Simulation summary

Compound	Space group	Method	States at Fermi level with spin-orbit coupling [per eV per atom]
Hf3Co2In3	P-62m	r²SCAN	0.46
LuAuAl	P-62m	r²SCAN	0.46